{"formula": "CdRb2F2Cl2", "sg": "I4/mmm, no. 139", "case": "at 4.5 GPa", "xc": "vdW-DF3-opt2", "remark": "without LO-TO splitting", "highest phonon wavenumber at q = 0 (without LO–TO splitting) [cm^-1]": 404}
{"formula": "B2Al4AsSb5", "sg": "P3m1, no. 156", "xc": "mBEEF", "formation energy [eV/atom]": 0.02}
{"formula": "Cr2MnMo3V6", "sg": "Cmmm, no. 65", "xc": "r2SCAN", "remark": "without LO-TO splitting", "highest phonon wavenumber at q = 0 (without LO–TO splitting) [cm^-1]": 338}
{"formula": "VTa2SiC4", "sg": "P3m1, no. 156", "case": "lattice fixed to that of Ta2NbSiC4", "xc": "r2SCAN", "mean nearest-neighbour distance [Å]": 2.004, "mean bond length between the V site and its 4 nearest neighbours [Å]": 2.015}
{"formula": "VTiO4", "sg": "Pnc2, no. 30", "xc": "MACE-MPA-0 (machine-learned potential)", "maximum phonon frequency at Γ (simulation cell) [cm^-1]": 715.1}
{"formula": "GaInS2Se", "sg": "Cm, no. 8", "case": "biaxial ε_∥ = +0.75%, (001) plane", "xc": "MACE-MPA-0 (machine-learned potential)", "strain energy per atom [meV atom⁻¹]": 0.489, "average in-plane stress (σ_xx + σ_yy)/2 (tensile > 0) [GPa]": 0.395}
{"formula": "Zn2AgSc", "sg": "F-43m, no. 216", "xc": "MACE-MPA-0 (machine-learned potential)", "lowest zone-centre optic mode frequency (negative when imaginary) [cm^-1]": 107.8}
{"formula": "PdV2SrS8", "sg": "P-3, no. 147", "xc": "LDA+U", "lowest zone-centre optic mode frequency (negative when imaginary) [cm^-1]": 51.90}
{"formula": "Li5Ni", "sg": "P-62m", "xc": "HISS+SOC", "lowest zone-centre optic mode frequency (negative when imaginary) [cm^-1]": 106.8}
{"formula": "CuPdHfSi2", "sg": "I-4m2, no. 119", "xc": "vdW-DF-cx", "electronic density of states near the Fermi level (within about 0.2 eV) [states/eV per atom]": 0.269, "polycrystalline shear modulus in the Voigt-Reuss-Hill approximation [GPa]": 67.71, "VRH-averaged elastic modulus E [GPa]": 179.3, "second-order elastic constant C11 [GPa]": 219.1, "second-order elastic constant C12 [GPa]": 136.0, "second-order elastic constant C13 [GPa]": 138.3}
{"formula": "In2Ga3AlP6", "sg": "P-4m2", "xc": "DD-RSH-CAM", "calculated E_g^dir [eV]": 2.133}
{"formula": "Li2LaS3", "sg": "P-3m1", "xc": "HSE06", "V/N [A^3/atom]": 20.7}
{"formula": "VTa5C3", "sg": "P3m1, no. 156", "xc": "r2SCAN-L", "remark": "doubtful: it includes the strain energy of another functional's geometry", "formation energy [eV/atom]": -0.63}
{"formula": "Pd3Mg2As", "sg": "R-3m, no. 166", "xc": "PBEsol+SOC", "electronic density of states near the Fermi level (within about 0.2 eV) [states/eV per atom]": 0.518}
{"formula": "MgCa2Te2S", "sg": "Immm, no. 71", "xc": "r2SCAN", "calculated band gap [eV]": 2.40}
{"formula": "FeInBr6", "sg": "P-1, no. 2", "xc": "r2SCAN", "net magnetic moment μ [μB/atom]": 0.00}
{"formula": "Li2TeBr4I2", "sg": "I4/m, no. 87", "xc": "HSE06", "m_e* [m_0]": 0.36}
{"formula": "Mg3Pb4S7", "sg": "R-3m", "case": "+2.25% uniaxial strain along [0001]", "xc": "r2SCAN+SOC", "electronic density of states near the Fermi level (within about 0.4 eV) [states/eV per atom]": 0.053}
{"formula": "ordered InAs0.5Sb0.5", "sg": "R-3m, no. 166", "xc": "PBEsol", "density [g/cm³]": 7.069, "mean nearest-neighbour distance [Å]": 2.878, "length of lattice vector a [Å]": 4.053, "c [Å]": 21.12, "mean bond length between the In site and its 6 nearest neighbours [Å]": 2.932}
{"formula": "VHfCo2", "sg": "P4/mmm, no. 123", "xc": "PBEsol+SOC", "net magnetic moment μ [μB/atom]": 0.75}
{"formula": "Sc2La3P4As", "sg": "Immm, no. 71", "xc": "HSE06", "calculated band gap [eV]": 0.00}
{"formula": "Zn2HgSeTe2", "sg": "Imm2, no. 44", "xc": "WC", "remark": "doubtful: the gap is so narrow that the bands may be inverted", "m_e* [m_0]": 0.03}
{"formula": "AlGa3N2As2", "sg": "P3m1", "xc": "LAK", "calculated band gap [eV]": 0.00}
{"formula": "In4Hg4Sr3Ba", "sg": "Pm, no. 6", "xc": "PET-OMat-S (machine-learned potential)", "remark": "without LO-TO splitting", "highest phonon wavenumber at q = 0 (without LO–TO splitting) [cm^-1]": 125}